First-principles data

(11-20) hexagonal NbPtCu surface in P-6m2, film thickness 6.5 Å / r2SCAN+SOC (remark: doubtful: it includes the strain energy of another functional's geometry) / surface energy: 2.37 J/m^2
MgCuP in P-62m, (10-10) surface, 10.9 Å film / DFT-r2SCAN / surface energy: 1.12 J/m^2
(100) tetragonal HfTaSi surface in P4/nmm, film thickness 11.3 Å / WC (remark: doubtful: it includes the strain energy of another functional's geometry) / surface energy: 2.65 J/m^2
(001) monoclinic In<sub>4</sub>Bi surface in C2/m, film thickness 11.0 Å / DFT-PBEsol / surface energy: 0.47 J/m^2